First-principles data

formula; method; remark; result
orthorhombic NiGe(011) deposited on rutile-type IrO₂(101); r2SCAN+rVV10; -; "ideal work of separation 1.78 J m⁻²; minimum interfacial distance 1.80 Å; work function difference (NiGe minus IrO₂) -0.623 eV"
F-43m TiNiSn(100) on Fm-3m NiO(100); r2SCAN+rVV10; -; "ideal work of separation 1.58 J m⁻²; minimum interfacial distance 1.85 Å; dipole potential step across the interface -0.343 eV"
monoclinic SrNb₂O₆(010) deposited on cubic AlAs(110); r2SCAN+rVV10; -; "ideal work of separation 0.838 J m⁻²; minimum interfacial distance 1.80 Å; dipole potential step across the interface -0.678 eV"
trigonal Ni₂In₃(011̄1) deposited on hexagonal TiB₂(101̄2); r2SCAN+rVV10; -; "ideal work of separation 2.97 J m⁻²; minimum interfacial distance 2.07 Å; work function difference (Ni₂In₃ minus TiB₂) 0.856 eV"
rhombohedral TlErS₂(0001) deposited on trigonal Ge₂As₂Te₅(0001); r2SCAN+rVV10; -; "ideal work of separation 0.253 J m⁻²; minimum interfacial distance 3.55 Å; dipole potential step across the interface -0.265 eV"
monoclinic AlNbO₄(201̄) deposited on TiO₂(100) (P4₂/mnm); r2SCAN+rVV10; -; "ideal work of separation 0.658 J m⁻²; minimum interfacial distance 1.84 Å; dipole potential step across the interface -0.409 eV"
body-centered cubic Nb(110) deposited on orthorhombic BiInO₃(100); r2SCAN+rVV10; this method failed a lab check: work of separation; ideal work of separation 3.59 J m⁻²
hexagonal Zr₃Al₃C₅(0001) deposited on TiSi₂(010) (Fddd), lattice match 2; r2SCAN+rVV10; -; "ideal work of separation 2.35 J m⁻²; minimum interfacial distance 2.42 Å; work function difference (Zr₃Al₃C₅ minus TiSi₂) -0.887 eV"
fcc Cu(111) deposited on trigonal SrGeTeO₆(0001); r2SCAN+rVV10; this method failed a lab check: work of separation; ideal work of separation 0.390 J m⁻²
trigonal Hf₂N₂S(0001) deposited on 4H SiC(0001)A; r2SCAN+rVV10; -; "ideal work of separation 4.51 J m⁻²; minimum interfacial distance 1.75 Å; dipole potential step across the interface 1.48 eV"
Fm-3m LaSe(100) on I-43m Pd16S7(110); r2SCAN+rVV10; -; "ideal work of separation 2.48 J m⁻²; minimum interfacial distance 2.48 Å; work function difference (LaSe minus Pd₁₆S₇) -2.63 eV"
cubic GaP(110) deposited on cubic Cu₃NbSe₄(110); r2SCAN+rVV10; -; "ideal work of separation 0.876 J m⁻²; minimum interfacial distance 2.20 Å; dipole potential step across the interface 0.343 eV"
cubic Ge(100) deposited on hexagonal BeO(101̄0); r2SCAN+rVV10; -; "ideal work of separation 0.695 J m⁻²; minimum interfacial distance 2.10 Å; dipole potential step across the interface 0.837 eV"
P63/mmc MoS2(0001) on Fm-3m CaSe(100); r2SCAN+rVV10; -; "ideal work of separation 0.342 J m⁻²; minimum interfacial distance 3.35 Å; dipole potential step across the interface 0.228 eV"
scheelite ZrGeO₄(001) deposited on cubic RbBr(100); r2SCAN+rVV10; -; "ideal work of separation 0.372 J m⁻²; minimum interfacial distance 2.99 Å; dipole potential step across the interface 1.26 eV"
Ir(111) on Ga2O3(100) (β-gallia structure); r2SCAN+rVV10; this method failed a lab check: a work of adhesion's change between two substrates; "ideal work of separation 0.930 J m⁻²; Wad (capped at 2γ_metal) 0.926 J m⁻²; angle of contact 133 deg"